{"formula": "reaction MoBr4(g) + CH3OH(g) → Mo(s) + CO(g) + 4 HBr(g)", "xc": "ωB97M(2) with measured sublimation enthalpies", "remark": "the same calculation in ωB97M-V missed its lab check", "reaction enthalpy at 298 K [eV]": 1.13}
{"formula": "reaction Ru(CH2CHCHCH2)(CO)3(g) + 3 CH3OH(g) → Ru(s) + CH2CHCHCH2(g) + 6 HCHO(g)", "xc": "CCSD(T) with measured sublimation enthalpies", "reaction enthalpy at 298 K [eV]": 4.72}